Within PBEsol ΔSCF on r2SCAN+rVV10 geometries, a surface Ni atom (bonded to 5 Si, and to Si of the adsorbate; 1.4 Å below the adsorbate-free surface's top heavy atom) beside reacted SiH2 (split into SiH (on Ni and Si) and H (on Ni)) on bare, unpassivated NiSi(010) (space group No. 62, Pnma setting, b shortest) (θ = 0.89 nm⁻²) (remark: its lab check passed, but had no case like this; the thin slab distorts; the surface is metastable, as it has a lower form; other products may be lower) is found to have a XPS chemical shift of Ni 2p3/2 from the substrate component of -0.27 eV.
Within LAK + Landauer transport, the Ru(0001)/B/Ru(0001) sandwich (hcp Ru, 12.3 B atoms per nm²) (from bottom to top, no twist between close-packed directions) (remark: the same calculation in r2SCAN missed its lab check on sharp joins of pure metals; an idealized interface) is found to have an area-normalized resistance of 0.677 fΩ m², a mean electron reflection probability of 53.6 % and a Landauer conductance per unit area of 0.7917 ×10¹⁵ S/m².
Within DFT (r2SCAN), NiAs-type RhTe (remark: not checked against measurements) is found to have a combined area of the spin-up and spin-down Fermi surfaces of 29.5 Å⁻², a v$_F$ (Fermi-surface average) of 6.93 ×10⁵ m/s and a N(E$_F$) of 0.587 states/(eV atom).
Within HSE06 on r2SCAN geometries, an O atom (bonded to 3 In and 1 Zn; 3.58 Å from the defect) at an O vacancy (charge +2; the missing O was bonded to 2 In and 1 Zn; nearest metals Zn at 2.8 Å, In at 2.9 Å, Zn at 3.2 Å, In at 3.3 Å and Ga at 3.6 Å) in low-density amorphous structure of InGaZnO$_4$ at 5.53 grams per cubic centimetre (remark: such values missed their lab check; a learned potential made the glass; the sign means little, as η is near 1) is found to have an electric quadrupole coupling constant C_Q of the O-17 nucleus of -1.91 MHz.
Within PBE0-D3(BJ)//ωB97X-D3(BJ), the gas-phase reaction NH3 + Si(O)(OSiH3)2 → Si(OH)(NH2)(OSiH3)2 (second reactant: a molecular model of a silanone, which is an Si=O; surface modeled: silica) (remark: not checked against measurements) is found to have a Δ$_r$H(298 K) of -258.4 kJ mol⁻¹.
Within r2SCAN+rVV10, wurtzite AlN with Sc on 33.3% of the cation sites ((0001) film at +2% biaxial strain, one quasi-random Al32Sc16N48 cell, uniform polarization reversal through the layered hexagonal structure) is found to have a volume per cation site (TS) of 21.07 Å^3, an axial ratio c/a of the saddle-point configuration of 1.321 and a theoretical bandgap (at the transition state) of 1.74 eV.
A Sn atom occupying an Al lattice site (SnAl) in α-Al$_2$O$_3$ (space group #167) (charge 0, spin 1/2, about C3 symmetry, nucleus: Al with 6 O at 1.85 to 1.97 Å, 3.67 Å from the atom with the most spin, mean of 3 alike) was studied in DD-PBE0 on HSE06 geometries (remark: this charge is never the stable one; the isotropic part lacks core polarization), where its isotropic hyperfine parameter a for ²⁷Al equals 2.66 MHz and its axial hyperfine coupling constant b of ²⁷Al with A∥ = a + 2b equals 0.28 MHz.
Within DD-PBE0, O_i in a-In-Ga-Zn-O (In:Ga:Zn = 3:2:1) (at a site where it rests at charge 0 as a peroxide ion, with O bonded to Ga at 1.89 Å, Ga at 2.06 Å, and O bonded to Ga at 2.08 Å, In at 2.15 Å, In at 2.34 Å) (remark: a learned potential made the glass; not checked against measurements, and a related check on crystals missed; a single hole may be bound too weakly; one site in one model) is found to have a defect correlation energy U_eff of -0.47 eV.
Within rev-vdW-DF2//r2SCAN+rVV10, clean monoclinic ZrO$_2$($\bar{1}$11) substrate after SiCl$_4$ adsorption (coverage 0.75 per nm², reacted: split into SiCl3 (on O and Zr) and Cl (on Zr), 1 Si-Cl bond opened) (remark: not checked against measurements; other products may be lower) is found to have an E$_{ads}$ for reactive adsorption from the gas phase (negative if exothermic) of -2.50 eV.
A freestanding (10$\bar{1}$0) thin film (t = 0.43 nm) of hexagonal Co (space group #194) (4 atomic layers thick, outermost Co layer on each side 0.71 Å from the subsurface layer before relaxation) was studied in RPBE on rescaled PBEsol geometries (remark: this method missed its lab check on elements' work functions), where its workfunction ϕ equals 4.53 eV.
An O atom (bonded to 1 Ga and 2 Zn; 2.62 Å from the defect) at interstitial H (charge -1; as H on metal; nearest metals Zn at 1.7 Å, In at 2.0 Å, Ga at 2.9 Å, Zn at 2.9 Å and Zn at 3.2 Å) in amorphous oxide with a metal composition of In:Ga:Zn = 3:1:2 was studied in LAK on r2SCAN geometries (remark: such values missed their lab check; a learned potential made the glass; usually not the lowest form at this charge), where its electric quadrupole coupling constant C_Q of the O-17 nucleus equals 4.75 MHz.
Within ωB97M-V//ωB97X-D3(BJ), e + ZrOF → O + ZrF+ + 2e (dissociative ionization, gas phase) (remark: not checked against measurements) is found to have a 0 K thermochemical threshold energy of 14.29 eV.